Calculated properties

formula; symmetry; observed; functional; result
hafnium tungstate; C2/m, monoclinic; -; HSE06; enthalpy of formation -2.53 eV per atom
ZrRhSn; P-62c; -; isotropic Eliashberg theory in r2SCAN; isotropic Eliashberg Tc 0.9 K
dicobalt phosphide; Pnma, orthorhombic; formation enthalpy = -46.9 kcal/mol (298 K); r²SCAN; enthalpy of formation -0.41 eV per atom
Pd₆Zn₇; Immm, orthorhombic; -; r²SCAN; enthalpy of formation -0.55 eV per atom